C4H7I2NS2 (Cc) was studied in r2SCAN+rVV10, where its elastic stiffness C46 equals 0.2 GPa. AuSc3C (Pm-3m) was studied in r2SCAN, where its cell volume per atom equals 18 Å³ per atom.